{"formula": "α-Al2O3", "case": "complex of Ge substituting for Al and Mg substituting for Al (Ge_{Al}–Mg_{Al}), charge +1, spin 1/2, about C1 symmetry, nucleus: O with 4 Al at 1.87 to 2.03 Å, 2.56 Å from the atom with the most spin", "xc": "DD-PBE0 on HSE06 geometries", "remark": "HSE06, which gave the structure, may spread the hole too far; the sign means little, as η is near 1", "quadrupolar coupling constant χ of oxygen-17 [MHz]": -0.98}
{"formula": "monoclinic HfO2", "sg": "P21/c", "case": "complex of Sc substituting for Hf and W substituting for Hf (Sc_{Hf}–W_{Hf}), charge -1, spin 1, about C1 symmetry, nucleus: O with 2 Hf at 2.04 to 2.10 Å and 1 W at 2.06 Å, 2.06 Å from the atom with the most spin", "xc": "r²SCAN on HSE06 geometries", "quadrupolar coupling constant χ of oxygen-17 [MHz]": -2.72, "net spin within the atom's Voronoi cell [electrons]": 0.087}